Computed values

PW91 gives a (101̄0)-oriented surface of InGa₅P₃As₃ (P31m, no. 157) (12.0 Å thick layer) a calculated band gap of 1.27 eV.

PBE+rVV10L gives a free-standing 2D crystal of hafnium zirconium sulfide (Hf₂ZrS₆) (C2/m, no. 12) (2 layers thick) a calculated band gap of 1.06 eV.

PBE+D3 predicts that the (100) surface of Mg2SnSiN4 (I-4) (11.8 Å film) has a calculated band gap of 0.00 eV.

revPBE gives a (101̄0)-oriented surface of hafnium tantalum carbide (HfTa₂C₃) (P3̄m1, no. 164) (8.3 Å thick layer) a calculated band gap of 0.00 eV.